compound & symmetry & case & functional & remark & result \\
\hline
amorphous In-Zn oxide (In:Zn = 1:2) & - & O atom (neighbours Zn at 2.02 Å (which has 4 O), In at 2.12 Å (5 O), Zn at 2.16 Å (5 O), In at 2.19 Å (4 O); 2.85 Å from the defect) at an O vacancy (charge 0; the missing O was bonded to 2 In and 1 Zn; nearest metals Zn at 1.6 Å, In at 1.7 Å, In at 1.8 Å, In at 3.3 Å and Zn at 3.6 Å) & HSE06 ΔSCF on r²SCAN geometries & not checked against measurements; a learned potential made the glass & core-level O 1s binding-energy shift (relative to its element's mean in the defect-free film) 0.29 eV \\
TiN & Fm$\bar{3}$m, cubic & decohesion at a (100) layer of phosphorus atoms substituting for nitrogen, 2.79 P/nm² (1 per 4 in-plane primitive cells), charge-neutral cell, cleavage between planes 2.12 Å apart, Ti and N outermost on both faces, P on the relaxed post-cleavage surface & DFT-r2SCAN & - & Bader charge of P -1.44 e; shortest P-Ti distance 2.467 Å; height of P above the outermost host atom 0.96 Å \\
HfZrO$_{4}$ & Pc, monoclinic & La on the Hf site paired with Sc on the Hf site, polar orthorhombic phase, Hf and Zr in alternate (001) planes, charge -1, spin 1/2, about C1 symmetry, nucleus: Sc with 7 O at 2.06 to 2.31 Å, part of the defect, 2.1 Å from the atom with the most spin & DD-PBE0 on HSE06 geometries & not checked against measurements; this charge is never the stable one & quadrupole coupling eQVzz/h of ⁴⁵Sc 21.8 MHz \\
MoOCl$_{4}$(ads) → MoOCl$_{3}$(ads) + Cl(ads) on Mo(110) at an O precoverage of 10.7 nm⁻² & - & cell cross-section 1.12 nm^2 & r²SCAN+rVV10//rev-vdW-DF2 & this method puts whole depositions too far uphill; the layer rearranges into a higher form than its reference, and a lower one may exist; a pose with a barely broken bond is lower; an adsorbed state may be short-lived; it may split as it lands; a ligand has nearly left the adsorbed molecule; the layer has a lower arrangement that the search missed & reaction energy (each species adsorbed separately) -1.48 eV \\
non-crystalline In–Ga–Zn oxide with [In]:[Ga]:[Zn] = 2:3:1 & - & O atom (bonded to 1 In, 1 Ga and 1 Zn at 1.87 to 2.14 Å), melt-quench model no. 7, without defects & LAK on r²SCAN geometries & such values missed their lab check; a learned potential made the glass & quadrupole coupling C_Q of ¹⁷O -4.19 MHz \\
non-crystalline In–Ga–Zn oxide with [In]:[Ga]:[Zn] = 1:3:2 & - & Zn atom (with a share of the trapped electrons; neighbours O at 1.94, 1.99 and 2.08 Å; nearest metal Zn at 2.43 Å; 4.3 Å from the defect) at an O vacancy holding one H (charge -1; as H on metal; the missing O was bonded to 2 Ga and 2 Zn; nearest metals Ga at 1.8 Å, Zn at 2.2 Å, Ga at 2.4 Å, Zn at 3.3 Å and Ga at 3.6 Å) & HSE06 on r²SCAN geometries & such values missed their lab check; a learned potential made the glass; metals trap two of the electrons, and in HSE06 such forms are almost never as stable as charge +1; the sign means little, as η is near 1 & quadrupole coupling C_Q of ⁶⁷Zn -14.9 MHz; field-gradient asymmetry η 0.91 \\
GaAs(110) with all Ga on-top sites singly occupied by OH and all As on-top sites by H & - & gain peak (mostly the antisymmetric C-H stretch of CH3 bonded to Si) in the infrared difference spectrum (after less before, reacting groups only, field normal to the surface, 20 cm-1 line width) of the step O-H* + SiMe3(NMe2) → O-SiMe3* + HNMe2, supercell cross-section 1.4 nm² & r²SCAN+rVV10 & not checked against measurements; the product may have lower forms & infrared intensity gained (per cell, as that of one line of the same height) 27 km/mol \\
MgZn3Se4 & P-43m & H on Se's site, an ordered alloy, in the growth that favours it most, with chemical potentials relative to the elements of -0.71 eV for H and -1.7 eV for Se & r²SCAN with HSE06 band edges & not checked against measurements & formation energy with Fermi level at valence band top (charge +1) 0.51 eV; formation energy with Fermi level at valence band top (charge -1) 4.82 eV; formation energy with Fermi level at valence band top (charge -2) 8.32 eV; formation energy with Fermi level in mid gap 1.83 eV \\